DFT results

| formula | case | theory | remark | result |
|---|---|---|---|---|
| H-passivated Si(001)-(2×1) | reaction H* + H* → H2(g) (recombinative desorption; both atoms leave one Si atom) with both atoms from the first of two neighbouring top atoms that aren't dimerised (SiH-H and SiH-H), cell cross-section 2.36 nm² parallel to the surface | ωB97M-V//r2SCAN+rVV10 | not checked against measurements; includes a rearrangement after desorption | desorption energy of the gas-phase product -0.15 eV |
| amorphous SiO2 slab with an areal density of 4.1 OH per nm² | etch step (*O)2Si(OH)2 + HF(g) → (*O)2SiF(OH) + H2O(g) (HF replacing OH, with a neighbouring group of the surface as the proton's relay), initial first coordination shell of one Si: four O neighbors at 1.60, 1.63, 1.64, 1.64 Å, in-plane cell area 1.45 nm² | rev-vdW-DF2//r2SCAN+rVV10 | not checked against measurements; a better way to the gas may need less; one patch of a glass that a learned potential made; one site of one small amorphous model; the surface is metastable, as it has a lower form | desorption energy of the volatile product 0.14 eV |
| Cl-covered Si(001)-2×1 | reaction SiH4(g) + Cl* → H* + SiH3Cl(g) (exchange with a surface group; the two bonds swap partners) at a surface Ge atom next to Si, 2.36 nm² cell | HSE06-D3(BJ)//r2SCAN+rVV10 | not checked against measurements; includes a rearrangement after desorption; other bonds change too | desorption energy of the gas-phase product 0.00 eV |